DFT results

- Tl4Ga4SSe7 [No. 6]: PET-MAD-S 1.6+D3(BJ) (machine-learned potential) lowest optical phonon at the zone centre (negative if imaginary) 17.77 cm⁻¹
- NaHgP [P63mc]: PET-MAD-S 1.6 (machine-learned potential) elastic constant C44 3.95 GPa, Poisson's ratio (Hill average) 0.297
- FeNiBP [No. 6], pressurized to 8 GPa: PBEsol longest distance from P to its first shell of neighbours 2.320 Å, change in volume -3.055 %
- In4Te2SeS [No. 156]: PBE+D3(BJ) mean distance to the nearest neighbour 2.724 Å, lattice constant a 4.160 Å, lattice constant c 16.78 Å, mean distance from the In site to its 4 nearest neighbours 2.749 Å
- Rb4SrMn3F12 [No. 166]: PBE+U magnetic moment 0.25 μB/atom
- YAl3N4 [No. 65]: PBE lattice constant a 6.147 Å, lattice constant b 8.580 Å, lattice constant c 3.085 Å, density 4.611 g/cm³, mean distance to the nearest neighbour 2.096 Å
- Heusler Rh2MnSn [Fm-3m]: PBE magnetic moment 1.19 μB/atom [expt.: saturation moment per atom 0.775 μB (L2_1)]
- BN [P63/mmc], +3.6% biaxial strain in the (0001) plane, other dimensions held: PBEsol electron effective mass 0.54 m_e
- HgF2 [Fm-3m], at 5 GPa: PBEsol lowest optical phonon at the zone centre (negative if imaginary) 221.3 cm⁻¹
- SiCO4 [No. 3], +4.5% biaxial strain in (001), no Poisson relaxation: PBEsol lowest optical phonon at the zone centre (negative if imaginary) 85.86 cm⁻¹
- PbSi3Ge4 [No. 156]: PBE volume 24.4 Å³/atom
- S [No. 154], uniaxial strain ε = +1.5% along [1-100]: HSE06 calculated band gap 2.79 eV [expt.: unstrained S (orthorhombic, Fddd): band gap 2.6 eV]
- In4Ga2P3Sb3 [P3m1], on the lattice of In4Ga2As3Sb3: PBEsol mean distance to the nearest neighbour 2.610 Å, mean distance from the P site to its 4 nearest neighbours 2.588 Å
- 39R-SiC [R3m]: rSCAN calculated smallest direct gap 3.399 eV [expt.: SiC (3C, F-43m): smallest direct gap 6.0 eV (298 K)]
- TiNbRu2 [No. 51]: PBE volume 15.3 Å³/atom
- AlAs, free-standing 2D crystal: HSE06@PBE calculated band gap 2.07 eV